Compound & Case & Method & Remark & Binding energy (positive if bound) relative to 2 separate atoms of interstitial H 2.8 Å into the amorphous SiO2 (Fermi level at mid-gap of orthorhombic Hf0.5Zr0.5O2) [eV] \\
\hline
an O vacancy with added 2 H near the interface of orthorhombic Hf0.5Zr0.5O2(100) on amorphous SiO2 & 0.3 Å into the orthorhombic Hf0.5Zr0.5O2 from interface 1 & r²SCAN & one site in one model; its depth differs with its charge; not checked against measurements & 0.47 \\